HSEsol gives TiV2NbO8 in Cmmm (remark: doubtful: differences from other cells or methods may come from unequal k-meshes, smearings or other settings) a maximum site-projected spin moment of 1.155 μB.